crystal; symmetry; system; functional; remark; Huang–Rhys factor for lattice relaxation after the charge-state change -1 → 0, evaluated in charge state 0; effective phonon energy at charge 0, 0/-1 configuration coordinate [meV]; Huang–Rhys factor for lattice relaxation after the charge-state change 0 → -1, evaluated in charge state -1; effective phonon energy at charge -1, 0/-1 configuration coordinate [meV]; PL FWHM (0 K, hole capture, initial charge -1) [eV]
β-Si3N4; P6_3/m, hexagonal; Si self-interstitial, net spin moment: 0 μB for charge 0, 1 μB for charge -1; hybrid DFT (HSE06); "the spin is unsure; a lower electronic state was found; one vibration describes it poorly; such values missed their lab check"; 32; 34; 45; 29; 0.42